{"compound": "C13H15BrF4N2", "space_group": "No. 9", "method": "r2SCAN+rVV10", "conduction-band density-of-states effective mass [m_0]": 8.3, "effective density of states in the conduction band at 300 K [per cm³]": 6e+20, "CB1–CB2 separation [eV]": 0.00, "mh* [m_0]": 21, "hole density-of-states effective mass [m_0]": 14, "effective DOS Nv (T = 300 K) [per cm³]": 1.3e+21}
{"compound": "GdVO3", "space_group": "No. 7", "method": "DFT-HSE06", "calculated bandgap [eV]": 2.05}